{"compound": "reaction [WOF5]⁻ + H2O ⇌ [WOF5(OH)]²⁻ + H⁺ in aqueous solution", "method": "ωB97M-V/SMD//B3LYP-D4 with 12 explicit outer waters plus a DLPNO-CCSD(T) correction found without them", "remark": "the same calculation in ωB97M-V/SMD missed its lab check; the method's mean absolute error on like measurements is 1.9 log units", "pKa at 25 °C": 8.7}
{"compound": "bimolecular surface reaction of Zn(C2H5) and MoO2Br2 adsorbates to Zn(C2H5)Br and MoO2Br adsorbates on the (110) face of molybdenum", "method": "harmonic transition-state theory on RPBE//rev-vdW-DF2", "remark": "only an estimate, as no saddle converged; a reactant or product has no intact minimum", "log10 of the forward rate constant in s⁻¹ (200 °C, per site at unit coverages)": 0.6, "log10 of the forward rate constant in s⁻¹ (300 °C, per site at unit coverages)": 2.6, "log10 of the forward rate constant in s⁻¹ (400 °C, per site at unit coverages)": 3.9}
{"compound": "alpha-quartz silicon(IV) oxide", "space_group": "P3_221", "system": "Ag at an interstitial site, most favourable atomic arrangement for each defect charge", "method": "HSE06", "remark": "the supercell may bias an open shell's anisotropy; not checked against measurements", "change in formation energy at a hydrostatic volume change of -1.5% (charge +2, Fermi level at the valence band top) [meV]": 23, "change in formation energy at a hydrostatic volume change of +1.5% (charge +2, Fermi level at the valence band top) [meV]": -10, "change in formation energy at -2% biaxial strain in the (001) plane (charge +2, Fermi level at the valence band top) [meV]": 100, "change in formation energy at +2% biaxial strain in the (001) plane (charge +2, Fermi level at the valence band top) [meV]": -33, "change in formation energy at -1% strain under uniaxial stress along [100] in the most favourable orientation (charge +2, Fermi level at the valence band top) [meV]": -11, "change in formation energy at +1% strain under uniaxial stress along [100] in the most favourable orientation (charge +2, Fermi level at the valence band top) [meV]": -8}
{"compound": "tetragonal (P42/nmc) ZrO2 with Ge on 6.25% of the cation sites", "system": "clamped to the polar phase's (001) plane at +2% biaxial strain, in its own lowest orientation, one quasi-random Zr30Ge2O64 cell", "method": "r2SCAN+rVV10", "remark": "the tetragonal cell is distorted, and is tetragonal only on average", "mean Born effective charge of Ge [e]": 3.99, "mean Born effective charge of Zr [e]": 5.29, "mean Born effective charge of O [e]": -2.60}
{"compound": "the gas-phase reaction SiCl(CH3)3 + cyclo[OSiH2OSiH2] → Si(CH3)3(OSiH2OSiH2Cl)", "system": "second reactant: a molecular model of a siloxane ring of two Si; surface modeled: silica", "method": "transition-state theory with Eckart tunneling on PW6B95-D3(BJ)//ωB97X-D3(BJ)", "remark": "not checked against measurements", "log10 of the rate constant in cm³ molecule⁻¹ s⁻¹ (100 °C, high-pressure limit)": -24.0, "log10 of the rate constant in cm³ molecule⁻¹ s⁻¹ (200 °C, high-pressure limit)": -22.1, "log10 of the rate constant in cm³ molecule⁻¹ s⁻¹ (300 °C, high-pressure limit)": -20.8, "log10 of the rate constant in cm³ molecule⁻¹ s⁻¹ (400 °C, high-pressure limit)": -19.8}
{"compound": "4H-SiC", "space_group": "P63mc", "system": "Fe on Si's site, 4H polytype, hexagonal (h) Si site, charge -1, 5 unpaired electrons, no free-carrier scattering, 1e20 defects/cm³", "method": "PBEsol (partly with r2SCAN force constants) + T-matrix and Boltzmann transport", "remark": "the same calculation in r2SCAN missed its lab check on dopants that give free carriers; the defect's scattering is probably a little low; leaves out scattering by the defect's spin or reorientation", "mean phonon-defect scattering rate from the force-constant change alone (2 THz) [ns⁻¹]": 0.078, "mean phonon-defect scattering rate from the force-constant change alone (3 THz) [ns⁻¹]": 0.41, "mean phonon-defect scattering rate from the force-constant change alone (4 THz) [ns⁻¹]": 1.4, "mean phonon-defect scattering rate from the force-constant change alone (6 THz) [ns⁻¹]": 11, "mean phonon-defect scattering rate from the force-constant change alone (8 THz) [ns⁻¹]": 70, "mean phonon-defect scattering rate from the force-constant change alone (12 THz) [ns⁻¹]": 65}
{"compound": "polar orthorhombic zirconium(IV) oxide", "system": "Zr-site P", "method": "r2SCAN with HSE06 band edges", "remark": "this method missed its lab check on levels", "zero phonon line (hole capture at charge -1) [eV]": 2.97, "relaxation energy (hole capture at charge -1) [eV]": 1.24, "mean phonon energy (hole capture at charge -1) [meV]": 72, "lower bound on the Huang Rhys factor (hole capture at charge -1)": 17.2, "classical barrier to nonradiative capture (hole capture at charge -1) [eV]": 0.61, "emission width at 300 K (hole capture at charge -1) [eV]": 0.75}
{"compound": "non-crystalline In-Ga oxide of metal composition In:Ga = 1:5", "system": "O atom (bonded to 2 In and 1 Ga; 2.84 Å from the defect) at an O vacancy holding one H (charge +1; as H on metal; the missing O was bonded to 1 In and 3 Ga; nearest metals Ga at 2.0 Å, In at 2.3 Å, Ga at 2.4 Å, Ga at 2.9 Å and In at 3.6 Å)", "method": "r²SCAN", "remark": "not checked against measurements; a learned potential made the glass; without the cell's charged background, about 0.2 eV higher per unit of positive charge; with the core hole its sign may differ", "initial-state O 1s binding-energy shift (relative to its element's mean in the defect-free film) [eV]": -0.36, "initial-state O 1s binding-energy shift (relative to the same atom without the defect) [eV]": -0.03}
{"compound": "columbium (Nb)", "space_group": "Im-3m", "system": "shear plane (123), shear direction [-1-11], remaining stresses zero", "method": "r²SCAN", "strain energy (at 1.4% shear strain) [meV/atom]": 0.2}
{"compound": "gas-phase ion-pair formation e⁻ + CoCp(CO)(PH3) → CoCp(PH3)⁻ + CO⁺ + e⁻", "method": "B2GP-PLYP-D3(BJ)//ωB97X-D3(BJ)", "remark": "not checked against measurements; the double hybrid and the other functionals disagree; spin-contaminated; an electronic state is unsure", "thermochemical threshold energy at 0 K [eV]": 16.97}
{"compound": "second intermediate in the aqueous cleavage of the Si-N bond of Si(NHSiH3)2(OH)-NHSiH3 (a cluster model of silicon nitride) by OH⁻ with N(CH3)4⁺", "system": "3 further explicit waters, etchant at 1 mol/L, its parts already together, associative path; at this point: adduct", "method": "B3LYP-D4/C-PCM", "Si-N distance (bond to the leaving group) [Å]": 2.049}
{"compound": "Sr2Au6Zn3", "space_group": "R-3c", "system": "r2SCAN structure", "method": "r2SCAN + SOC + Boltzmann transport with a constant mean free path", "remark": "the same calculation in r2SCAN missed its lab check; the mean Hall coefficient's sign depends on the scattering that is assumed", "ordinary weak-field Hall coefficient at 295 K (negative if electron-like) (field along a) [×10⁻¹⁰ m³/C]": -2.00, "ordinary weak-field Hall coefficient at 295 K (negative if electron-like) (field along c) [×10⁻¹⁰ m³/C]": 3.82, "ordinary weak-field Hall coefficient at 295 K (negative if electron-like) (averaged over directions) [×10⁻¹⁰ m³/C]": -0.062}
{"compound": "dissociative attachment of a free electron to TeOCl2 (gas phase, products TeOCl⁻ and Cl)", "method": "PBE0-D3(BJ)//ωB97X-D3(BJ)", "remark": "not checked against measurements; a ground state's spin is unsure", "thermochemical threshold energy at 0 K [eV]": 0.50}
{"compound": "W (110), bare", "system": "(cyclopentadienyl)trimethoxohafnium adsorbed on a full inhibitor layer of bis(dimethylamino)dimethylsilane (bound by SiMe2(NMe2)2 → SiC4H12N* + C2H6N*; 1.3 per nm²), less one molecule per cell,, 1.48 nm² periodic slab, gas held at 10 Pa", "method": "transition-state theory on rev-vdW-DF2//r2SCAN+rVV10", "remark": "not checked against measurements; with estimated vibrations", "log10 of the equilibrium fractional coverage by the intact molecule, ignoring reactions (250 °C)": 0.0}
{"compound": "cubic diamond (carbon)", "system": "substitutional Nb atom, charge state -1, 2 unpaired electrons", "method": "PBEsol (partly with r2SCAN force constants) + T-matrix", "remark": "not checked against measurements; leaves out scattering by the defect's spin or reorientation; from a small supercell, whose images affect the defect strongly", "resonant phonon-scattering frequency [THz]": 4.7}
{"compound": "pristine RuAl (110) facet", "system": "surface Ru atom (bonded to 6 Al and 4 Ru, and to Cl of the adsorbate; 0.1 Å above the adsorbate-free surface's top heavy atom; one of 2 alike) beside intact adsorbed SiMe2Cl2, 1.00 nm⁻² coverage", "method": "PBEsol ΔSCF on r2SCAN+rVV10 geometries", "remark": "its lab check passed, but had no case like this; its calibration, in a metal, may not carry over; at best metastable, as a reacted form is lower", "core-level Ru 3d5/2 binding energy (from the Fermi level, calibrated to one measured line) [eV]": 278.69}
{"compound": "[Al(C2H5NO2)(OH)(H2O)4]²⁺(aq)", "system": "octahedral, singlet, ligand bound by 1 carboxyl O, protonated at amine N; ligand, in any protonation state: glycinate", "method": "B3LYP-D4/C-PCM with no outer waters", "highest harmonic wavenumber [cm-1]": 3853}
{"compound": "Al diffusion along the coincidence interface of Cu(111) with N-terminated WC-type TaN(0001)", "system": "periodic interface cell with 4:3 surface cells, 30° between the lattices, TaN strain -0.6% × -0.6%", "method": "r²SCAN", "remark": "this method missed its lab check; an idealized interface", "energy of the substitutional Al above the most stable state of Al there [eV]": 0.00, "energy of the pair of substitutional Al and a vacancy on Cu sites above the most stable state of Al there [eV]": 0.19}
{"compound": "lanthanum-doped wurtzite Al0.83Sc0.17N (16.7% of cation sites)", "system": "stress-free, Al32Sc8La8N48 SQS supercell, one configuration, monodomain", "method": "r²SCAN", "remark": "the same calculation in r2SCAN+rVV10 missed its lab check", "piezoelectric constant d33 [pm/V]": 12.8, "piezoelectric constant d31 [pm/V]": -5.4, "piezoelectric constant d15 [pm/V]": -8.1, "piezoelectric constant d33,f of a clamped film (along c) [pm/V]": 7.76}
{"compound": "B–N hydrolysis (cluster: B(OH)2-NHSiH3, model for: SiBN, reagent and solvent: water)", "system": "+3 explicit H2O, pure H2O, associative", "method": "ωB97M-V/SMD//B3LYP-D4", "remark": "this method missed its lab check", "electronic energy of the product complex relative to the separated reactants [kJ/mol]": -47.7}
{"compound": "non-crystalline In-Ga oxide of metal composition In:Ga = 3:1", "system": "O atom (bonded to 4 In at 2.08 to 2.65 Å), melt-quench model no. 1, without defects", "method": "r²SCAN", "remark": "such values missed their lab check; a learned potential made the glass", "quadrupole coupling C_Q of ¹⁷O [MHz]": 2.86, "field-gradient asymmetry η": 0.89}
{"compound": "amorphous mixed oxide of indium, gallium and zinc in the atomic proportions 3:1:2", "system": "In atom (bonded to 6 O; to 5 O without the defect; 3.78 Å from the defect) at an O vacancy (charge 0; the missing O was bonded to 1 In, 1 Ga and 2 Zn; nearest metals Ga at 1.7 Å, Zn at 1.8 Å, Zn at 1.9 Å, In at 2.6 Å and Ga at 3.3 Å)", "method": "HSE06 on r2SCAN geometries", "remark": "such values missed their lab check, which had only other elements; a learned potential made the glass", "quadrupole coupling C_Q of ¹¹⁵In [MHz]": 276}
{"compound": "C-type yttrium sesquioxide", "system": "O-site B", "method": "r²SCAN", "remark": "may be far off, from a poor partition", "Bader charge of the B atom (defect charge -2) [e]": -1.96, "Bader charge of the B atom (defect charge -3) [e]": -2.30}
{"compound": "amorphous HfO2 film surface carrying 6.7 fluorine atoms per nm²", "system": "reaction Hf(Me2amd)* + F* + H(Me2amd)(g) → Hf(Me2amd)2* + HF(g) (Me2amd = N,N'-dimethylacetamidinate) at a top Hf atom (originally bonded to 5 F and 1 O), cell area 1.19 nm²", "method": "rev-vdW-DF2//r2SCAN+rVV10", "remark": "not checked against measurements; a state may be metastable; crowded by its periodic images; one patch of a glass that a learned potential made; the surface is metastable, as it has a lower form", "reaction energy of the ligand's uptake [eV]": 0.31}